First-principles data

crystal  symmetry  case  functional  result
barium hafnium sulfide  R-3  -  TASK  computed smallest direct gap 3.677 eV
Co6Sn5Al  Cmmm  spins alternating (001) planes  DFT (PBEsol)  volume 14.3 Å³ per atom